Calculated properties

With r²SCAN, we obtain for intermetallic Ti₃TaNi₁₂ (P4/mmm) a ΔE_f of -0.38 eV per atom. With r²SCAN, we obtain for intermetallic V₃Ru₂ (P4/mmm) a ΔE_f of -0.32 eV per atom.